Computed values

PdPtSi2 [#11], +3.6% biaxial strain in the (010) plane, other dimensions held; PBEsol; calculated energy gap: 0.00 eV
Cd3PbSeTe3 [#25], -0.5% biaxial strain in the (001) plane; HLE17; calculated energy gap: 1.71 eV
AlScRb2F4Cl4 [#139]; DSH; calculated energy gap: 8.86 eV
RaCr2Bi2 [I4/mmm], at 2 GPa; HSE06; calculated energy gap: 0.00 eV
GaAlRu4La4 [#5], +2.4% biaxial strain in the (100) plane, other dimensions held; HSE06; calculated energy gap: 0.00 eV
Rh2Mn2Ba2As3P [#5], at 3 GPa; PBEsol; calculated energy gap: 0.00 eV
InCoZrMg [#216]; HSEsol; calculated energy gap: 0.77 eV
GaNi2W [#123]; HSE06; calculated energy gap: 0.00 eV
NbBaF6 [#225], on the lattice of SrNbF6; PBEsol; calculated energy gap: 0.00 eV
Nb2Os3Sn2 [R3m], -3% uniaxial strain along [0001]; SCAN+rVV10 (remark: doubtful: the gap is so narrow that the bands may be crossed or inverted); calculated energy gap: 0.12 eV
Al2Te5 [#15]; rVV10; calculated energy gap: 0.88 eV
C6H7N3OS [#14]; HSE06+D3; calculated energy gap: 3.45 eV
Ga2B2N3Sb [#156]; HSE06; calculated energy gap: 0.00 eV
MoCrPAs3 [#8]; r²SCAN; calculated energy gap: 0.00 eV
Ca2Ga2O5 [Ima2], +1% biaxial strain in the (001) plane; HSE06; calculated energy gap: 3.77 eV
MgS (magnesium monosulfide) [#186]; r²SCAN; calculated energy gap: 4.10 eV